First-principles data

DFT-r2SCAN predicts that hexagonal yttrium oxide carbodiimide (Y₂O₂(CN₂)) in P6₃/mmc, No. 194 has a modulus of rigidity of 28 GPa and an elastic modulus of 78 GPa.